First-principles data

| Formula | System | Theory | Remark | log10 of the net rate per site in s⁻¹ at 150 °C, ignoring competing reactions | log10 of the net rate per site in s⁻¹ at 250 °C, ignoring competing reactions | log10 of the net rate per site in s⁻¹ at 350 °C, ignoring competing reactions | log10 of the net rate per site in s⁻¹ at 450 °C, ignoring competing reactions |
|---|---|---|---|---|---|---|---|
| wurtzite-type CoO(0001) surface with a bridging OH coverage of 5.7 nm⁻² (model of the native oxide of Co) | reaction Mo(CO)6 → Mo(CO)5* + CO, in-plane cell area 1.40 nm², pressure of the gas 10 Pa | transition-state theory on optB88-vdW//r²SCAN+rVV10 | r2SCAN+rVV10 missed its lab check on sticking probabilities; this method nearly closes the oxide's gap | -3.7 | -3.2 | -2.8 | -2.5 |